First-principles data

orthorhombic FeP2(101)/orthorhombic Cs2Se3(010) stack
functional: r2SCAN+rVV10
work of separation: 0.75 J/m²
shortest distance across: 2.48 Å
interface dipole: 2.98 eV

Cu3Au-type VIr3(111)/orthorhombic Al4CO4(110) stack
functional: r2SCAN+rVV10
remark: this method failed a lab check: work of separation
work of separation: 1.33 J/m²